FeInCr2O8 (C2/m) was studied in r²SCAN+U, where its VBM offset between the two spin channels equals 1.76 eV and its spin splitting between the conduction band edges equals 1.20 eV. LiAgNpCl6 (P-31c) was studied in r²SCAN+U, where its nearest-neighbour bond length d(Li–Cl) equals 2.58 Å, its nearest-neighbour bond length d(Np–Cl) equals 2.62 Å and its nearest-neighbour bond length d(Ag–Cl) equals 2.76 Å. Within r²SCAN+rVV10 shifted to the HSE06 gap, S (Fddd) is found to have a long-wavelength limit of the optical refractive index n∞ of 2.02, a high-frequency dielectric constant of 4.09, a n(589 nm) of 2.13, a long-wavelength refractive-index anisotropy of 0.345, a birefringence value (Δn) at λ = 589 nm of 0.460 and a threshold energy for direct absorption of 1 per micrometer of 3.05 eV. Experiment gives S (orthorhombic sulphur, Fddd) a refractive index of 2.077 (single crystal, at 589 nm, mean of the principal indices). Experiment gives S (rhombic, Fddd) a size of the birefringence of 0.29 (at 589 nm). Within HSE06, Rb2MgPd2O6 (C2/m) is found to have a computed energy band gap of 3.16 eV. Dy2NiAs2 (P6_3/mmc) was studied in r²SCAN, where its Dy 5d orbital occupancy per atom equals 2.1, its Ni 3d orbital occupancy per atom equals 9.0, its occupied Ni 3d band centre relative to EF equals -1.67 eV, its As 4s orbital occupancy per atom equals 1.5, its occupied As 4s band centre relative to EF equals -11.22 eV and its As 4p orbital occupancy per atom equals 3.9. Li3Pd4As (I4/mmm) was studied in r²SCAN, where its heat of formation equals -0.50 eV atom⁻¹. Within r²SCAN, VCoNiZn (P4mm) is found to have a V 3d orbital occupancy per atom of 4.0, an occupied V 3d band centre relative to EF of -2.24 eV, a Co 3d orbital occupancy per atom of 7.9, an occupied Co 3d band centre relative to EF of -2.34 eV, a Ni 3d orbital occupancy per atom of 8.9 and an occupied Ni 3d band centre relative to EF of -2.33 eV. TaNb2Ru (P4/mmm) was studied in r²SCAN, where its DOS at the Fermi level equals 0.43 per eV per atom.